Calculated properties

formula & space group & case & functional & remark & result \\
\hline
hydrogen-terminated AlN(0001) surface & - & neutral B atom on Al's site, θ(H) = 3/4, in-plane cell area 1.00 nm² & HSE06-D3(BJ)//r2SCAN+rVV10 & r2SCAN+rVV10 missed its lab check & segregation energy from the fifth atomic plane to a covered site in the topmost plane (negative means favourable) -1.03 eV; segregation energy from the fifth atomic layer to a threefold site in the top atomic layer (negative if favorable) -1.28 eV; segregation energy E_seg in the third atomic layer relative to the fifth (negative if favourable) -0.22 eV \\
amorphous In-Ga oxide (In:Ga = 1:2) & - & Ga atom (bonded to 4 O at 1.81 to 1.90 Å) (the lower in coupling of 2 such), defect-free, quenched sample 6 & HSE06 on r2SCAN geometries & such values missed their lab check; a learned potential made the glass & gallium-71 quadrupolar coupling C_Q -17.1 MHz \\
single Ti-for-W substitution in a freestanding 2H-WS2 monolayer strained in plane to εxx = εyy = −2% & - & - & rev-vdW-DF2 & such values missed their lab check & transition level ε(0/-) measured from the VBM 0.63 eV; transition level ε(0/-) measured down from the CBM 1.24 eV; CTL (0/-1) w.r.t. vacuum -5.21 eV; transition level ε(-/2-) measured from the VBM 1.59 eV; transition level ε(-/2-) measured down from the CBM 0.28 eV; CTL (-1/-2) w.r.t. vacuum -4.25 eV \\
(0001)-oriented β-Si3N4 with 6.0 NH2 and 6.0 NH surface species per nm² & - & band of the antisymmetric N-H stretch of NH2 bonded to Hf (2 modes per cell) at the reacting site after the step N-Hf(NH2)(NMe2)2* + NH3 → N-Hf(NH2)2(NMe2)* + HNMe2 (earlier: Hf(NMe2)4 binds at N-H and loses NMe2 as HNMe2, then NH3 replaces the grafted group's NMe2 with NH2, releasing HNMe2), slab model with a cell area of 1.5 nm² & r2SCAN+rVV10 & not checked against measurements; the product may have lower forms & IIR per cell (E ⊥ surface) 0.5 km/mol \\
amorphous InGaZnO4 surface model (OH coverage = 6.9 nm⁻²) & - & band of the O-H stretch of weakly hydrogen-bonded OH bonded to Ga and W (one mode per cell) at the reacting site after the step O-H* + WF6 → O-WF5* + HF, slab model with a cell area of 1.2 nm² & rev-vdW-DF2 & one small patch, and a learned potential made the glass; the product may have lower forms & average length of the bonds undergoing the stretching vibration 0.982 Å \\
amorphous In-Ga-Zn-O (In:Ga:Zn = 5:1:6) & - & O atom (bonded to 1 In and 2 Zn; 3.83 Å from the defect) at an O vacancy (charge 0; the missing O was bonded to 1 In and 3 Zn; nearest metals In at 1.8 Å, Zn at 1.9 Å, Zn at 2.1 Å, Zn at 2.7 Å and Zn at 3.7 Å) & r²SCAN & not checked against measurements; a learned potential made the glass; with the core hole its sign may differ & O 1s BE shift (initial state only) vs. mean O BE of the defect-free film -0.42 eV; initial-state contribution to the O 1s binding energy shift, referenced to the same atom with no defect present -0.10 eV \\
Mo3Si & Pm-3n & Ni solute, chemical-potential range limited by precipitation of the pure elements or by vacancies forming spontaneously, without other compounds as competing phases & r²SCAN & not checked against measurements & equilibrium activation energy for diffusion by the interstitial mechanism, relative to its most stable site (Mo-rich limit) 5.33 eV; equilibrium activation energy for diffusion by the interstitial mechanism, relative to its most stable site (Si-rich limit) 4.34 eV \\
the gas-phase dissociative ionization e⁻ + SiH2(NMe2)2 → SiH2(NMe2) + NMe2⁺ (rearranged) + 2 e⁻ & - & - & CCSD(T)//ωB97X-D3(BJ) & not checked against measurements & thermochemical threshold at 0 K 9.75 eV \\
WOF4* → WF4* + O* step on Si-terminated t-WSi2(112) at a CH3 precoverage of 4.8 nm⁻² & - & periodic surface cell of 1.24 square nanometres & harmonic transition-state theory on r2SCAN+rVV10//rev-vdW-DF2 & the same calculation in rev-vdW-DF2 missed its lab check on clean surfaces' barriers; the surface itself rearranges; the layer rearranges into a higher form than its reference, and a lower one may exist; a lower path may have been missed; DFT didn't follow the whole path; may be too fast, as any rise to the separated fragments isn't counted & log10(k1/s⁻¹), forward step, T = 200 °C -0.5; log10(k1/s⁻¹), forward step, T = 300 °C 1.5; log10(k1/s⁻¹), forward step, T = 400 °C 3.0; log10 of the reactive sticking coefficient at 300 °C, neglecting site blocking by the layer -11.2 \\
monoclinic ZrO2 & P2_1/c & complex of the fluorine interstitial and a fluorine atom occupying an oxygen lattice site, charge +1, spin 1/2, on the O site with 3 Zr at a mean 2.09 Å, about C1 symmetry, nucleus: F with 1 O at 2.09 Å, 3 Zr at 2.18 to 2.63 Å and 1 F at 2.24 Å, part of the defect, 2.09 Å from the atom with the most spin & PBEsol on HSE06 geometries & - & Voronoi atomic spin population ρ 0.155 electrons \\
molybdenum interstitial in amorphous Al3O3N & - & +3 charge state, Fermi level at the middle of the gap, averaged over supercells using the most stable site in each & PBEsol on r2SCAN geometries & not checked against measurements; a learned potential made the glass; the glass settled further in some cells & solution energy with respect to elemental bulk Mo 4.39 eV; insertion energy relative to an isolated Mo atom -2.73 eV \\
gas-phase dissociative electron attachment e⁻ + La(allyl)3 → La(allyl)2 + allyl⁻ & - & - & B2GP-PLYP-D3(BJ)//ωB97X-D3(BJ) & not checked against measurements & thermochemical threshold at 0 K 2.65 eV \\
F/AlN(0001) at θ = 0.75 F per surface Al & - & Al atom (bonded to 3 C, and to F of the surface) of intact adsorbed AlMe3, surface concentration Γ = 1.00 nm⁻² & r2SCAN ΔSCF on r2SCAN+rVV10 geometries & its lab check passed, but had no case like this; the slab has an unscreened polarization field; the slab's own field lowers the top's lines by roughly 0.55 eV against the substrate's; a bond of the surface opens & binding energy offset of the aluminum 2p3/2 photoemission peak from the substrate's own peak 0.76 eV; Al 2p3/2 BE shift from the substrate line (initial-state part only) 0.20 eV \\
the reaction Ni(tmeda)Cl2* → Ni(CH3N(CH2)CH2CH2N(CH3)CH3)Cl2* + H* on Al/Ni-terminated NiAl(110) precovered with 21.9 Ni per nm² & - & 1.64 nm² cell, tmeda: tetramethylethylenediamine & r2SCAN+rVV10//rev-vdW-DF2 & the same calculation in rev-vdW-DF2 missed its lab check on clean surfaces' barriers; may include the slab's own magnetism; the program warned about an electronic state; an adsorbed state may be short-lived; may be bound too weakly, as this method favours another spin & reaction barrier measured from the adsorbed reactant 0.85 eV \\
bare (111)-oriented palladium surface & - & C atom (in C6H18N3Si; bonded to 3 H and N; 3.3 Å above the adsorbate-free surface's top heavy atom) of reacted SiH(NMe2)3 (split into C6H18N3Si (on Pd) and H (on Pd)), surface concentration Γ = 0.95 nm⁻² & r2SCAN ΔSCF on r2SCAN+rVV10 geometries & its lab check passed, but had no case like this; other products may be lower & C 1s BE (vs. EF, one-point calibration to experiment) 285.25 eV \\
amorphous In-Ga-Zn oxide (In:Ga:Zn = 1:4:1) & - & O atom (neighbours Ga at 1.87 Å (which has 5 O), Ga at 1.92 Å (5 O), In at 2.10 Å (5 O)), defect-free, quenched sample 8 & HSE06 ΔSCF on r2SCAN geometries & not checked against measurements; a learned potential made the glass & O 1s BE shift vs. mean O BE of the defect-free film -0.28 eV \\
monoclinic HfO2 with a fluorinated (001) face carrying bridging fluorine at an areal density of 7.6 nm⁻² & - & O atom (bonded to C, and to Hf of the surface; one of 2 alike) of intact adsorbed Mo(CO)6, surface concentration Γ = 0.95 nm⁻² & r2SCAN+rVV10 & one of several forms of this termination; the surface is metastable, as it has a lower form & O-C bond distance 1.15 Å; O–Hf bond length to the surface 2.55 Å; height relative to the topmost heavy atom of the surface before adsorption 1.2 Å \\
(0001)-oriented wurtzite GaN between short-circuited nitrogen-terminated VN(111) electrodes & - & 8 cation planes thick, rock-salt VN strained to fit the film, abrupt single-domain model, at the interface that the polarization points away from & r2SCAN+rVV10 & not checked against measurements; an electrode reconstructed & areal density of N(film)–N(electrode) contacts 1.6 per nm²; smallest d(N–N) between film and electrode 1.35 Å; average N(film)–N(electrode) contact distance 1.35 Å; number of contacts from film N to electrode V, normalized by interface area 8.1 per nm²; minimum d(N–V) across the interface (film N, electrode V) 1.92 Å; average length of interfacial contacts between N atoms of the film and V atoms of the electrode 2.07 Å \\
Ti3SiC2 & P63/mmc & interstitial Os & r²SCAN & - & QTAIM atomic charge q(Os) -2.05 e; local magnetic moment on Os 0 μB; relaxation volume ΔV_rel 13.4 Å3; closest Os-Si contact 2.30 Å; closest Os-Ti contact 2.55 Å \\
the second transition state in the aqueous cleavage of the Si-O bond of Si(OH)2F-OSiH3 (a cluster model of SiO2) by water & - & 4 further explicit waters, in pure water, associative path; at this point: H transfer & B3LYP-D4/C-PCM & - & d(Si–O) for the bond to the leaving group 1.663 Å; magnitude of the imaginary wavenumber 477 cm-1 \\
amorphous In-Ga-Zn-O (In:Ga:Zn = 1:3:6) & - & O atom (bonded to 4 Zn; 3.88 Å from the defect) at an O vacancy holding one H (charge -1; as H on metal; the missing O was bonded to 1 Ga and 2 Zn; nearest metals Ga at 1.8 Å, Zn at 1.9 Å, Zn at 2.5 Å, Ga at 2.9 Å and Zn at 3.4 Å) & r²SCAN & such values missed their lab check; a learned potential made the glass; it may ionize in a larger cell; metals trap two of the electrons, and in HSE06 such forms are almost never as stable as charge +1 & ¹⁷O C_Q 2.41 MHz; asymmetry parameter of the nuclear quadrupole interaction 0.80 \\
bare bixbyite Y2O3(111) & - & reaction Y* + 3 HCl(g) + N2H4(g) → Y vacancy holding 3 H + YCl3(N2H4)(g) at a top Y atom (originally bonded to 5 O), 1.94 nm² cell & RPBE//r2SCAN+rVV10 & not checked against measurements & overall reaction energy, normalized per atom removed -1.86 eV \\
In at an Ta site in a-Ta50N32O18 & - & mean across local environments, one per site & PBEsol on r2SCAN geometries & not checked against measurements; a learned potential made the glass; sites were chosen for an easy hop of the host's atom & energy barrier for hopping into an adjacent Ta vacancy 1.15 eV \\
α-cristobalite SiO2(101) at a hydroxyl coverage of 4.9 nm⁻² (one OH per silanol Si) & - & reaction O-Ga(NMe2)2* + H2O → O-Ga(NMe2)(OH)* + HNMe2 (co-reactant's ligand exchange; following O-H* + Ga(NMe2)3 → O-Ga(NMe2)2* + HNMe2; the grafted Ga is bonded to one O and one OH of the surface), computational cell spanning 1.63 nm^2 & r2SCAN+rVV10 & not checked against measurements & energy of adsorption of the unreacted species (exothermic taken as negative) -0.96 eV; reaction energy from separated reactants to separated products -0.16 eV; net energy change from isolated reactants to isolated products at the most favorable site examined -0.24 eV; energy of the adsorbed products relative to the separated reactants, prior to desorption -1.42 eV; E_des of the gas-phase product 1.26 eV \\